DFT results

r2SCAN+rVV10 predicts that the (01-11) surface plane of lanthanum oxyselenide (La₂O₂Se) (P-3m1, #164) has an ionization energy of 4.7 eV.
DFT (r2SCAN) predicts that AgBiS (Pnma) has a D_calc of 6.79 g/cm3, an energy relative to competing phases of 132 meV/atom and a cohesive energy (E_coh) of 2.81 eV per atom.
r2SCAN+U gives interstitial S in CaNiVO(PO4)2 (Pnma) a change in the cell's net magnetic moment due to a single sulfur interstitial of 0.00 Bohr magnetons.
DFT (r2SCAN) predicts that the (131) surface of Pd2PtCd (Cmmm) has a surface energy σ of 1.5 J m-2.
DFT (r2SCAN) gives La₃₂N₃₁Te (Pm-3m, #221) a net magnetization of 0.0 μB per atom.
r2SCAN+U, at the ground state's structure gives Gd2O2(CO3) (Cmcm) an estimated E_C − E_5d(Ce³⁺) of 0.26 eV.
r2SCAN+rVV10 predicts that FeNiSi (Pnma, #62) has a largest local moment of 2.29 Bohr magnetons, a spontaneous magnetization of 0.00 T, an absolute spin polarisation at the Fermi level of 0.00 % and a ferromagnetic stabilization energy relative to the lowest competing magnetic order of -14 meV per magnetic atom.
r2SCAN+rVV10 predicts that BaGeS₃ (P2₁/c, #14) has a mean atomic volume of 27 A^3/atom.
DFT (r2SCAN) gives CaNi₃P₂ (C2/m, #12) a net magnetization of 0.0 μB per atom.
r2SCAN+rVV10 predicts that Cd₃Se₄TeZn₂ (Imm2, #44) has a D_calc of 5.64 g/cm3, an energy relative to competing phases of 29 meV/atom and a cohesive energy (E_coh) of 2.76 eV per atom.
G0W0 from r2SCAN gives BiO₆Y₃ (R-3, #148) a theoretical electronic energy gap E_g in the G0W0 approximation of 4.40 eV.
hybrid DFT (HSE06) gives ScIn3S6 (R3) a theoretical E_gap of 2.3 eV.
G0W0 from r2SCAN predicts that Na₂O₂Sr (P-3m1, #164) (start: r²SCAN) has a G0W0-corrected r2SCAN minimum direct band gap of 5.24 eV and a difference between the direct and fundamental band gaps (G0W0 from r2SCAN) of 0.00 eV.
r2SCAN, against HSE06's band edges predicts that Li at the Mg position in protoenstatite (magnesium metasilicate) has an acceptor CTL w.r.t. VBM of 1.97 eV and an ionisation energy of the defect's deepest level with respect to the closer band edge of 1.97 eV.
hybrid DFT (HSE06) predicts that Ti3Sn2O10 (P42/mnm) has a theoretical minimum vertical gap between the valence and conduction bands of 3.48 eV.
DFT (r2SCAN) predicts that C₄Dy₂Fe (Ibam, #72) (remark: 4f moments left out) has a largest local moment of 0.56 Bohr magnetons, a spontaneous magnetization of 0.00 T, an absolute spin polarisation at the Fermi level of 0.00 % and a ferromagnetic stabilization energy relative to the lowest competing magnetic order of -162 meV per magnetic atom.
DFT (r2SCAN) predicts that Au₄Cd₂Sr(111) (I4/mmm, #139) has a surface energy σ of 0.8 J m-2.
DFT (r2SCAN) predicts that the (01-15) surface of Ca2Pd3Cu (R-3m) has a surface energy σ of 1.2 J m-2.
DFT (PBEsol) gives PdPrZn (P-62m, #189) (compare: structure) (remark: 4f levels left out) a GGA-PBEsol atomic volume of 20.55 A^3/atom and an E_form at the PBEsol level of -0.642 eV per atom.
the study of doping limits (r2SCAN, against HSE06's band edges) predicts that Al₂BaO₈Ti₂ (P-3, #147) has a p-type Fermi-level pinning energy above the valence-band maximum of 2.44 eV.
r2SCAN+rVV10 gives In₂ScTe₄ (R-3m, #166) an enthalpy of formation of -0.7 eV per atom.
hybrid DFT (HSE06) gives Ag₂SSnTe₂ (Cmc2₁, #36) a theoretical E_gap of 0.6 eV.
DD-r2SCANH with spin-orbit coupling gives Mg₃SeTe₂ (Cc, #9) a theoretical E_gap of 3.8 eV.
the study of doping limits (r2SCAN, against HSE06's band edges) predicts that 2H-barium nickel trioxide (P6₃/mmc, #194) has an n-type dopability limit below the conduction-band minimum (CBM) of -0.23 eV.
DFT (r2SCAN) gives Au₃LaZn₂ (P6/mmm, #191) a D_calc of 12.01 g/cm3, an energy relative to competing phases of 102 meV/atom, a cohesive energy (E_coh) of 3.37 eV per atom and a total DOS at the Fermi energy of 0.46 per eV per atom.
the study of a defect in HSE06 (with r2SCAN+rVV10's lattice and size correction) predicts that a missing O atom in zirconium(IV) molybdate (ZrMo₂O₈) (C2/m, #12) has a depth of the deepest anion vacancy level from the nearest band edge (HSE06) of 0.92 eV.
r2SCAN+rVV10 gives stannite CdCu₂SiTe₄(102) (I-42m, #121) a surface energy σ of 0.5 J m-2.
derived from HSE06, and from the study of doping limits (r2SCAN+rVV10, against HSE06's band edges) gives Ga₂GeTe (I-42d, #122) a doping-limit window width of 0.90 eV.
DFT (r2SCAN) gives CSiTa₂ (P6₃/mmc, #194) (partner: Cu(111), face: (0 0 1)) a W_adh with Cu(111) (DFT, r²SCAN) of 3.81 J m-2.
DFT (r2SCAN) gives AlFeO₄ (P2₁/c, #14) a D_calc of 4.56 g/cm3, an energy relative to competing phases of 66 meV/atom and a cohesive energy (E_coh) of 5.30 eV per atom.
hybrid DFT (HSE06) predicts that Be2SnGeP4 (I-4) has a theoretical minimum vertical gap between the valence and conduction bands of 1.82 eV and a theoretical E_g^SOC of 1.57 eV.
r2SCAN+rVV10 gives MgZn3Se4 (Pmn21) a net magnetization of 0.0 μB per atom.